Simulation summary

Within r²SCAN+rVV10//rev-vdW-DF2, the reaction CCHCHCHCCHC* → CCHCCHCHCC* + H* on Ru(10-11) (remark: not checked against measurements) is found to have a reaction energy (each species adsorbed separately) of 0.07 eV.

The reaction WCl4* → WCl3* + Cl* (further dissociation; following WCl5 → WCl4* + Cl*; the grafted W is bonded to four Mo of the surface) on clean Mo(110) (lateral cell area of 1.12 nm²) was studied in r²SCAN+rVV10 (remark: not checked against measurements), where its reaction energy (to the product, at the best site found) equals -0.04 eV.

Within rev-vdW-DF2//r²SCAN+rVV10, the reaction SiH3(nBu) → SiH2(nBu)* + H* (SiH3(nBu) = butylsilane) on clean Cu(111) (slab cell with a surface area of 0.88 nm²) (remark: not checked against measurements) is found to have a reaction energy (from the separated reactants to the adsorbed products, with the surface annealed) of -0.99 eV.

Within rev-vdW-DF2//r²SCAN+rVV10, the reaction GeH3* + H* → GeH2* + H2(g) (elimination from an adsorbed fragment; the group's H leaves with the other site's H) at the two atoms of one dimer (Ge-GeH3 and Ge-H) on otherwise H-covered Ge(001)-2×1 (2.56 nm² cell) (remark: not checked against measurements; the path's product lies well above the lowest) is found to have a reaction energy (to the separated products) of 1.34 eV, a reaction energy (to the adsorbed products, before desorption) of 1.30 eV and a desorption energy of the gaseous product of 0.04 eV.

Within rev-vdW-DF2//r²SCAN+rVV10, the reaction O-H* + HfCp(NMe2)3 → O-Hf(C5H5)(NMe2)2* + HNMe2 (HfCp(NMe2)3 = (cyclopentadienyl)tris(dimethylamido)hafnium) at a full inhibitor layer of methanesulfonic acid (bound by MeSO3H + OH* → CH3SO3* + H2O; 3.4 per nm²), less one molecule per cell, on amorphous SiO2 with 4.1 OH per nm² (1.45 nm² cell) (remark: not checked against measurements; a spectator ligand has slipped on or left its metal; one patch of a glass that a learned potential made; the slab has a lower form) is found to have a reaction energy (from the separated reactants to the adsorbed products) of -0.20 eV.

Within r²SCAN+rVV10//rev-vdW-DF2, surface decomposition of RuH2(PF3)2* to RuH(PF3)2* + H* on the Al termination of RuAl(100) (remark: this method puts whole depositions too far uphill) is found to have a reaction energy (each species adsorbed separately) of 0.91 eV.

Within RPBE//rev-vdW-DF2, the decomposition of surface-bound CH3OH to surface-bound CH2OH and H on Rh(111) with 7.0 coadsorbed Cl atoms per nm² (lateral cell area: 1.01 nm²) (remark: not checked against measurements) is found to have a reaction energy (each species adsorbed separately) of 0.72 eV.

Within RPBE//r²SCAN+rVV10, the reaction Ru(EtCp)(dmpd) → C14H19Ru* + H* (by C-H scission; Ru(EtCp)(dmpd) = (2,4-dimethylpentadienyl)(ethylcyclopentadienyl)ruthenium) on bare W(110) (1.13 nm² cell) (remark: not checked against measurements) is found to have a reaction energy (from the separated reactants to the adsorbed products) of -3.11 eV.

Within r²SCAN+rVV10//rev-vdW-DF2, the reaction (Cp)* → cyclo[CCHCHCHCH]* + H* on Si-terminated tetragonal MoSi2(112) (remark: not checked against measurements; the surface itself rearranges) is found to have a reaction energy (each species adsorbed separately) of -0.15 eV.

Within optB88-vdW//rev-vdW-DF2, CH3CH2CH2(ads) → CH3CHCH2(ads) + H(ads) on the Ir(111) surface (remark: not checked against measurements) is found to have a reaction energy (each species adsorbed separately) of -0.31 eV.

The reaction [C4H10O3Si]H* + Hf(NMe2)4 → [C4H10O3Si]Hf(NMe2)3* + HNMe2 (Hf(NMe2)4 = tetrakis(dimethylamido)hafnium) at a full inhibitor layer of butyltrihydroxysilane (bound by Si(nBu)(OH)3 + NH2* → SiC4H11O3* + NH3; 3.4 per nm²), less one molecule per cell, on amorphous Si3N4 with 4.3 NH2 and 4.3 NH per nm² (1.16 nm² cell) was studied in optB88-vdW//r²SCAN+rVV10 (remark: not checked against measurements; its edge-sharing tetrahedra may be unusually reactive; one patch of a glass that a learned potential made; the reference layer relaxed to a lower form; the separated products may be too high; the slab has a lower form), where its reaction energy (from the separated reactants to the separated products) equals -1.42 eV.

Within rev-vdW-DF2, surface decomposition of SiCl2I2* to SiClI2* + Cl* on the Si termination of NiSi2(111) (remark: not checked against measurements) is found to have a reaction energy (each species adsorbed separately) of -1.17 eV.

the dissociation step *CoH(PF2)(PF3)2 → *CoH(PF3)2 + *PF2 on the (110) facet of CoAl terminated by both Al and Co was studied in r²SCAN+rVV10//rev-vdW-DF2 (remark: this method puts whole depositions too far uphill; the program warned about an electronic state; the slab's lower magnetic state isn't used), where its reaction energy (each species adsorbed separately) equals 0.12 eV.